DFT results

RbKAgNbO4 (space group I-4) by optB86b-vdW (remark: doubtful: it includes the strain energy of another functional's geometry) => excess enthalpy over a mechanical mixture of I$\bar{4}$ K$_2$AgNbO$_4$ and I$\bar{4}$ Rb$_2$AgNbO$_4$ 18.74 meV per atom